{"formula": "4H-SiC", "sg": "P63mc", "case": "F on C's site next to vanadium (V, which isn't a vacancy) on Si's site, in its lowest form at each charge", "xc": "HSE", "remark": "its two charges lie on unlike sites or axes; not checked against measurements", "transition level (+2/0) above Ev [eV]": 1.52, "pressure coefficient of the (+2/0) transition level relative to the valence band maximum [meV/GPa]": 3, "rate of change with pressure of EC − ET for the (+2/0) level [meV/GPa]": -1}
{"formula": "Si(110) with a full monolayer of H, one bound to each top Si atom", "case": "F atom (bonded to Si of the surface; accepting an H bond from N) of reacted NF3 (split into F2HN (with H from the slab, with no bond to the surface) and F (on Si)), surface coverage 0.80 nm⁻²", "xc": "HSE06 ΔSCF on r2SCAN+rVV10 geometries", "remark": "not checked against measurements; other products may be lower", "chemical shift ΔEb of the fluorine 1s binding energy relative to fluorine bonded to nitrogen in NF3 vapour [eV]": -4.50}
{"formula": "zinc-blende InP", "sg": "F-43m", "case": "Si on In's site, charge +1, Td symmetry", "xc": "PBEsol at r2SCAN's lattice", "remark": "further local modes may be missing", "average distance between the defect Si and its 4 neighbouring P atoms in a supercell of 64 lattice sites sampled at a single k-point [Å]": 2.323}
{"formula": "InN(0001)-2x2 (N adatoms, otherwise H-covered)", "case": "reaction SiH3* + H* → SiH4(g) (recombinative desorption) at an adatom and the nearest rest atom (N-SiH3 and In-H), periodic surface cell, 1.30 nm²", "xc": "transition-state theory on RPBE//r2SCAN+rVV10", "remark": "r2SCAN+rVV10 missed its lab check on barriers; the reference surface relaxed to a lower form", "log10 of the rate constant in s⁻¹ at 400 °C": -5.5, "log10 of the rate constant in s⁻¹ at 550 °C": -2.1, "log10 of the rate constant in s⁻¹ at 700 °C": 0.2}
{"formula": "Ti", "sg": "P63/mmc", "case": "S trapped at a vacancy, S next to 10 Ti", "xc": "r²SCAN", "nearest S–Ti separation [Å]": 2.59, "off-center displacement of S from the vacancy at the nearest ideal Ti site [Å]": 0.40}
{"formula": "freestanding (001)-oriented ZrO2 thin film 12 cation layers thick, cut from the ferroelectric orthorhombic Pca2_1 phase", "case": "c as the polar axis, 1×2 slab, 1 O²⁻ removed from the negative side and placed on the positive side in each 53 Å² cell", "xc": "r2SCAN+rVV10", "remark": "not checked against measurements", "interlayer relaxation between cation layers 9 and 10 relative to the bulk (numbered from the positive polar surface) [%]": 0.0, "interlayer relaxation between cation layers 10 and 11 relative to the bulk (numbered from the positive polar surface) [%]": 0.5, "interlayer relaxation between cation layers 11 and 12 relative to the bulk (numbered from the positive polar surface) [%]": 7.1}
{"formula": "a-SiO2 between two Mo(110) contacts (1.8 extra O/nm²)", "case": "Mo atom (bonded to 1 C at 2.20 Å, 1 Si at 2.58 Å and 8 Mo at 2.58 to 3.19 Å; bonded to the added C; in the electrode's outer plane) at C on O's site (1.4 Å outside the electrode's outer plane) in a stack", "xc": "LAK ΔSCF on r2SCAN geometries", "remark": "atoms' shifts narrowly missed their lab check; one small model of the interface; the stack has a lower, rebuilt form", "change in the same atom's Mo 3d binding energy on introducing the defect [eV]": -0.22}
{"formula": "HfO2 on InGa3Zn2O8 (both amorphous)", "case": "O atom (bonded to 1 H at 0.96 Å, 1 Zn at 1.99 Å, 1 In at 2.17 Å and 1 Hf at 2.36 Å; bonded to the added H; 0.1 Å into the amorphous InGa3Zn2O8 from the interface) at a Ga vacancy with added 2 H (charge +2; spin moment 1 μB; 2.3 Å into the amorphous InGa3Zn2O8 from the interface) in a stack", "xc": "HSE06 ΔSCF", "remark": "atoms' shifts narrowly missed their lab check; one small model of the interface; the mean of any spin-split line; includes a wider rearrangement of the stack; an unsure alignment; atoms move off their sites; the passivant doesn't stay bonded at the defect", "O 1s chemical shift from the average binding energy in the bulk-like region of the amorphous InGa3Zn2O8 in the absence of the defect [eV]": 1.67}
{"formula": "tetragonal (P42/nmc) HfO2 with Sc on 3.12% of the cation sites and V on 3.12% of the cation sites", "case": "stress-free, one quasi-random Hf30ScVO64 cell", "xc": "r2SCAN+rVV10", "volume per cation [Å^3]": 32.99}
{"formula": "hafnon (hafnium(IV) silicate)", "case": "B_Si-N_O pair, charge +3, spin 1/2, about C1 symmetry, nucleus: O with 1 Si at 1.63 Å and 2 Hf at 2.10 to 2.39 Å, 2.81 Å from the atom with the most spin", "xc": "HSE", "PAW-sphere p spin population of the atom [electrons]": 0.010}
{"formula": "rocksalt MgO with 2 Nb_Mg and 6 Li_Mg per 16 f.u.", "case": "lowest arrangement found, stress-free, space group Fmmm", "xc": "HSE06 on r2SCAN+rVV10 geometries", "remark": "not checked against measurements", "computed band gap [eV]": 4.7}
{"formula": "β-trisilicon tetranitride", "case": "C_Si-Hf_Si pair, spin state with total moment 0 μB for defect charge 0 and 1 μB for defect charge -1", "xc": "r²SCAN", "remark": "such energies were too low in their lab check", "vertical emission energy for radiative capture of an electron by the defect in charge state 0 [eV]": 1.41, "optical ionization energy (vertical) for electron detrapping from charge -1 [eV]": 3.17, "vertical emission energy for radiative hole capture at charge state -1 [eV]": 1.82, "vertical absorption energy for exciting a valence band electron to the defect at charge 0 [eV]": 3.58}
{"formula": "ferroelectric lithium metaniobate", "case": "Bi_Li", "xc": "r2SCAN with HSE06 band edges", "remark": "a further charge may be stable", "highest thermodynamically stable charge state [e]": 4, "lower limit of the stable charge states [e]": 2}
{"formula": "reaction Si3H8* + Br* → SiH3SiH2SiH2* + HBr* on hexagonal MoSi2(10-11)", "xc": "non-spin-polarized r2SCAN+rVV10//rev-vdW-DF2 in VASP", "remark": "the same calculation in rev-vdW-DF2 missed its lab check; these minima needn't be the lowest", "Ea,fwd (from the adjacent pre-TS minimum) [eV]": 1.661, "intrinsic reverse barrier from the local minimum adjoining the transition state on the product side [eV]": 0.976}
{"formula": "amorphous oxide of In and Zn in the atomic ratio 1:5", "case": "In atom (bonded to 5 O; 3.62 Å from the defect) at an O vacancy holding two H (charge 0; as two H on metals; the missing O was bonded to 4 Zn; nearest metals Zn at 1.9 Å, Zn at 1.9 Å, Zn at 2.3 Å, Zn at 2.4 Å and Zn at 3.1 Å)", "xc": "r²SCAN", "remark": "not checked against measurements; a learned potential made the glass; with the core hole its sign may differ", "In 1s binding energy shift in the initial-state approximation, relative to the In mean in the pristine film [eV]": -0.11, "In 1s binding energy shift without final-state effects, relative to the same atom in the absence of the defect [eV]": -0.17}
{"formula": "aminated monoclinic HfO2(001) slab with 3.8 NH2 and 3.8 OH per nm², both in bridge sites", "case": "Cl atom (bonded to Hf; one of 2 alike) of intact adsorbed HfCl4, surface coverage 0.95 nm⁻²", "xc": "HSE06 ΔSCF on r2SCAN+rVV10 geometries", "remark": "not checked against measurements; the surface is metastable, as it has a lower form", "chemical shift ΔEb of the chlorine 2p3/2 binding energy relative to chlorine bonded to hafnium in HfCl4 vapour [eV]": -3.00}
{"formula": "[In(C2H4NO2)3](aq)", "case": "distorted octahedral, singlet, ligand bound by 3 amine N and 3 carboxyl O; ligand, in any protonation state: glycinate", "xc": "B3LYP-D4/C-PCM with no outer waters", "N-H bond distance (most positive H) [Å]": 1.023, "zero-point energy correction [kJ mol⁻¹]": 552.7, "co-ordination number of the indium centre": 6}
{"formula": "amorphous oxide of In and Zn in the atomic ratio 2:1", "case": "O atom (bonded to 2 In and 2 Zn; 3.63 Å from the defect) at interstitial H (charge +1; as a hydroxyl; nearest metals Zn at 2.4 Å, In at 2.6 Å, In at 2.8 Å, In at 2.9 Å and In at 3.0 Å)", "xc": "r²SCAN", "remark": "such values missed their lab check; a learned potential made the glass; the structure isn't a minimum in HSE06", "¹⁷O QCC (C_Q) [MHz]": 1.83, "EFG asymmetry parameter η": 0.66}
{"formula": "Mn_Si substitutional defect at the (101) twin boundary of MnP-type NiSi", "case": "1.98 at/nm² of solute", "xc": "r2SCAN + Landauer transport", "remark": "this method missed its lab check on pure metals' clean boundaries; a lower structure may exist; what a magnetic solute adds depends strongly on the functional; may not be converged", "spin-up channel area-specific resistance [fΩ m²]": 4.82, "spin-down resistance-area product [fΩ m²]": 5.02}
{"formula": "gas-phase ligand exchange Cu(dmap)2 + Al(CH3)2Cl → Cu(dmap)Cl + Al(dmap)(CH3)2", "case": "dmap: 1-dimethylamino-2-propoxide", "xc": "r2SCAN-D4//ωB97X-D3(BJ)", "remark": "not checked against measurements", "ΔH of reaction at 298 K [kJ mol⁻¹]": -63.4}
{"formula": "Rh substituting for Pt next to a Se vacancy in free-standing monolayer 1T-PtSe2", "xc": "HSE", "remark": "such sites, shapes and spins missed their lab check", "shortest Rh–Se interatomic distance at charge -1 [Å]": 2.39, "Rh Bader charge, charge state -1 [e]": 0.28}
{"formula": "rock-salt lead monoselenide", "sg": "Fm-3m", "case": "Sn_Se", "xc": "DD-RSH-CAM", "remark": "a further charge may be stable; a charge may not be stable; a lower state may be missing; this method missed its lab check", "lower limit of the stable charge states [e]": -2}
{"formula": "OsAl", "sg": "Pm-3m", "case": "Hf diffusion via vacancies, begun from Hf on an Os site and an Os vacancy, lowest pair configuration with Hf relocated to an Al site", "xc": "r²SCAN", "Bader charge on Hf at the saddle point [e]": 1.36, "m_Hf at the TS [μB]": 0, "relaxation volume ΔV_rel at the transition state [Å^3]": 11.7, "closest Hf-Al contact in the saddle-point configuration [Å]": 2.76, "closest Hf-Os contact in the saddle-point configuration [Å]": 2.83}
{"formula": "gaseous CMe2", "case": "name: dimethylcarbon", "xc": "binary-encounter-Bethe (BEB) theory on G0W0 levels//ωB97X-D3(BJ)", "remark": "not checked against measurements; a ground state's spin is unsure", "Maxwellian electron-impact ionization rate coefficient at Te = 2 eV [m³/s]": 3.5e-16, "Maxwellian electron-impact ionization rate coefficient at Te = 3 eV [m³/s]": 2.2e-15, "Maxwellian electron-impact ionization rate coefficient at Te = 5 eV [m³/s]": 1.3e-14, "Maxwellian electron-impact ionization rate coefficient at Te = 10 eV [m³/s]": 6.2e-14}